With HSE, we obtain for aluminum-site zinc neighboring an aluminum vacancy (Zn_Al–V_Al) in wurtzite aluminum nitride [P6_3mc, #186] (charge 0, spin 1, about Cs symmetry, nucleus: Al with 4 N at 1.87 to 1.88 Å, 5.11 Å from the atom with the most spin, mean of 2 alike) (remark: the ground state is unsure; may be spin-contaminated) a quadrupole coupling constant CQ(²⁷Al) of 3.03 MHz, an asymmetry parameter of the electric-field-gradient (EFG) tensor of 0.76, an atomic spin population (Voronoi partitioning) of 0.001 electrons, a s contribution to the site's PAW-sphere spin magnetisation of -0.003 electrons, a p contribution to the site's PAW-sphere spin magnetisation of -0.005 electrons and a d-orbital spin population in the atom's PAW sphere of 0.005 electrons.